DFT results

LDA on r2SCAN+rVV10 geometries run on wurtzite AlN(0001) capacitor with shorted WSi2(110) electrodes, 8 cation planes thick, tetragonal WSi2 strained to fit the film, abrupt single-domain model, polarized from bottom to top, with one N moved from the film's outermost layer into the electrode at the top interface, one per 75 Å², neutral cell (remark: not checked against measurements; an electrode reconstructed) finished: energy to move that N into the electrode = 4.07 eV